DFT results

Calculations on the band of the N-C stretch of CH3 bonded to N (mixed with the C-C stretch of CH3 bonded to C; one mode per cell) at the reacting site before the step O-Hf(NEtMe)(OH)2* + H2O → O-Hf(OH)3* + HNEtMe (earlier: Hf(NEtMe)4 binds at O-H and loses NEtMe as HNEtMe, then H2O replaces the grafted group's NEtMe with OH, releasing HNEtMe (twice)) on (101) surface of α-cristobalite SiO₂ with 4.9 Q³ silanols/nm² (in-plane cell area of 1.6 nm²) with r2SCAN+rVV10 yield an average length of the stretching bonds of 1.457 Å, a Cartesian interatomic force constant along the bond of 19.3 eV/Å² and a portion of the band attributable to the stated motion of 41 %.
Calculations on the band of the N-H stretch of NH bonded to two Si (2 modes per cell) at the reacting site after the step N-H* + Hf(NMe2)4 → N-Hf(NMe2)3* + HNMe2 on β-Si₃N₄(101̄0) surface terminated with 4.5 NH₂ and 4.5 NH per nm² (in-plane cell area of 1.3 nm²) with PBEsol (remark: the product may have lower forms) yield an average length of the stretching bonds of 1.022 Å.
With rev-vdW-DF2, we obtain for the band of the O-H stretch of OH bonded to Ga (one mode per cell) at the reacting site before the step O-H* + SiMe3(NMe2) → O-SiMe3* + HNMe2 on amorphous InGaZnO4 with 6.9 OH per nm² (1.2 nm² cell) (remark: one small patch, and a learned potential made the glass) an average length of the stretching bonds of 0.973 Å.
Calculations on the band of the Ge-H stretch of GeH3 bonded to Ge (one mode per cell) at the reacting site after the step Ge2H6(g) → GeH3* + GeH3* (at two bonded surface atoms (bare Si and bare Ge)) on otherwise H-covered Si(110) (1.3 nm² cell) with PBEsol (remark: the product may have lower forms) yield an average length of the stretching bonds of 1.533 Å.
With rev-vdW-DF2, we obtain for the band of the Mo-F stretch of F bonded to Mo and Ru (mixed with the skeletal bend at Mo bonded to five F and three Ru; skeletal bend at Ru bonded to F and 9 Ru; the lower in wavenumber of 2 such; one mode per cell) at the reacting site after the step MoF6 → MoF5* + F* on bare Ru(0001) (1.0 nm² cell) (remark: the product may have lower forms) an average length of the stretching bonds of 2.122 Å.
Calculations on the band of the symmetric Ir-O stretch of O bonded to three Ir (one mode per cell) at the reacting site after the step MoO2Cl2 → MoOCl2* + O* on pristine Ir(111) slab (in-plane cell area of 1.0 nm²) with PBEsol (remark: the product may have lower forms) yield an average length of the stretching bonds of 2.045 Å.
With r2SCAN+rVV10, we obtain for the band of the O-H stretch of OH bonded to two Al (one mode per cell) at the reacting site after the step O-SiMe3* + TiCl4 → O-TiCl3* + SiMe3Cl (earlier: SiMe3(NMe2) binds at O-H and loses NMe2 as HNMe2) on hydroxylated α-Al2O3(0001), with 15.3 bridging OH per nm² (1.4 nm² cell) (remark: the product may have lower forms) an average length of the stretching bonds of 0.959 Å and a Cartesian interatomic force constant along the bond of 50.5 eV/Å².
Calculations on the band of the symmetric As-H stretch of AsH2 bonded to Ge (one mode per cell) at the reacting site after the step AsH3(g) → AsH2* + H* (at the two atoms of one dimer (bare Ge and bare Ge)) on clean Ge(001)-(2×1) surface (in-plane cell area of 2.6 nm²) with rev-vdW-DF2 (remark: the product may have lower forms) yield an average length of the stretching bonds of 1.543 Å.
Calculations on the band of the symmetric C-H stretch of CH2 bonded to two C (one mode per cell) at the reacting site after the step O-H* + Ru(EtCp)(dmpd) → O-Ru(EtCp)* + Hdmpd (dmpd = 2,4-dimethylpentadienyl) on hydroxylated m-HfO₂(1̄11) surface (OH coverage: 2.3 nm⁻² terminal, 2.3 nm⁻² bridging) (in-plane cell area of 1.3 nm²) with r2SCAN+rVV10 (remark: the product may have lower forms) yield an average length of the stretching bonds of 1.098 Å and a Cartesian interatomic force constant along the bond of 28.4 eV/Å².
Calculations on the band of the Y-O stretch of O bonded to Mo and Y (mixed with the Mo-Cl stretch of Cl bonded to Mo; one mode per cell) at the reacting site after the step O-H* + MoO2Cl2 → O-MoO2Cl* + HCl on hydroxylated bixbyite-phase Y₂O₃(111) with 3.1 × 10¹⁴ bridging OH per cm² (in-plane cell area of 1.9 nm²) with r2SCAN+rVV10 (remark: the product may have lower forms) yield an average length of the stretching bonds of 2.419 Å, a Cartesian interatomic force constant along the bond of 1.1 eV/Å² and a portion of the band attributable to the stated motion of 72 %.
With PBEsol, we obtain for the band of the O-H stretch of weakly hydrogen-bonded OH bonded to three La (the higher in wavenumber of 2 such; one mode per cell) at the reacting site before the step O-H* + O-HfCl3* → (O)2HfCl2* + HCl (earlier: HfCl4 binds at O-H and loses Cl as HCl) on La₂O₃(0001) (hexagonal, hydroxylated, 10.0 OH/nm²) (in-plane cell area of 1.2 nm²) (remark: one of several forms of this termination) an average length of the stretching bonds of 0.978 Å.
Calculations on the band of the symmetric Mo-C stretch of CH3 bonded to three Mo (one mode per cell) at the reacting site after the step InMe3 → InMe2* + Me* on pristine Mo(110) slab (in-plane cell area of 1.1 nm²) with PBEsol (remark: the product may have lower forms) yield an average length of the stretching bonds of 2.293 Å.
Calculations on the band of the Al-N stretch of NH2 bonded to Al (4 modes per cell) at the reacting site after the step N-H* + N-Hf(NH2)3* → (N)2Hf(NH2)2* + NH3 (earlier: HfCl4 binds at N-H and loses Cl as HCl, then NH3 replaces the grafted group's Cl with NH2, releasing HCl (three times)) on AlN(10-10), with one NH2 on each top Al and one H on each top N (0.9 nm² cell) with rev-vdW-DF2 (remark: the product may have lower forms) yield an average length of the stretching bonds of 1.836 Å.